Calculated properties

When the triclinic BaCr10S16(010) surface (space group P-1) (2 S termination above 2 Cr and, on the other side, 2 S termination above BaCr2) is calculated with r2SCAN, the average surface energy is 0.91 J/m^2, the energy of occupied surface states above the valence band maximum is 0.67 eV and the mean direction-averaged surface stress (tensile positive) is 0.5 N/m. We ran r2SCAN with HSE06 band edges on a vacant Mg site (Va_Mg) in orthorhombic Ba4MgSi2N6 (space group Fddd) and found that its (0/-1) level relative to the valence band maximum is 0.77 eV, its (0/-1) level's depth below the conduction band minimum is 1.79 eV, its (-1/-2) level relative to the valence band maximum is 1.19 eV and its (-1/-2) level's depth below the conduction band minimum is 1.36 eV. We ran r2SCAN with HSE06 band edges on K on the Na site (K_Na) in monoclinic ordered K1.5Na0.5ThO3 (space group C2/c) (growth conditions most conducive to defect formation) and found that its ΔEf(q = 0) with the Fermi energy at the VBM is 0.24 eV. When the (311) surface of ErPtSb (space group F-43m) (ending in half a plane of Er over Pt) is calculated with r2SCAN, the work function φ is 3.61 eV.